DFT results

Within transition-state theory on rev-vdW-DF2//r2SCAN+rVV10, the reaction [C2H5S]* + Ru(tmm)(CO)3 → [C2H5S]Ru(tmm)(CO)2* + CO (Ru(tmm)(CO)3 = tricarbonyl(trimethylenemethane)ruthenium) at a full inhibitor layer of ethanethiol (bound by EtSH → C2H5S* + ½ H2; 5.0 per nm²), less one molecule per cell, on TiN(100) (clean surface) (1.78 nm² periodic slab, gas held at 10 Pa) (remark: not checked against measurements; an unconfirmed saddle; with estimated vibrations) is found to have an Arrhenius activation energy of the reaction from the adsorbed state at 250 °C of 1.63 eV, a log10 of the surface reaction rate constant relative to the adsorbed state, k in s⁻¹, T = 250 °C of -2.6, a log10 k<sub>r</sub> (reverse reaction, k<sub>r</sub> in s⁻¹) at 250 °C of 11.6 and a log10 of the reactive uptake coefficient at 250 °C of -13.7.
Within r2SCAN+rVV10, tetragonal Hf<sub>0.5</sub>Zr<sub>0.5</sub>O<sub>2</sub> (P42/nmc) (film constrained in plane to the (001) net of the polar phase, biaxially strained by +1%, own lowest-energy orientation, alloy modeled by one Hf<sub>16</sub>Zr<sub>16</sub>O<sub>64</sub> SQS) is found to have an effective coordination number around Hf of 6.1, a mean interatomic distance from Hf to its bonded neighbors of 2.130 Å, an effective coordination number around Zr of 6.2, a mean interatomic distance from Zr to its bonded neighbors of 2.144 Å, an effective coordination number around O of 3.1 and a mean interatomic distance from O to its bonded neighbors of 2.137 Å.